Calculated properties

## Si(110) slab with H atoms on the remaining surface sites, band of the Si-H stretch of SiH bonded to Ge and two Si (one mode per cell) at the reacting site after the step SiH4(g) → SiH3* + H* (at two bonded surface atoms (bare Ge and bare Ge)), 1.3 nm² cell
rev-vdW-DF2 results
remark: the product may have lower forms
mean length of the stretching bonds: 1.507 Å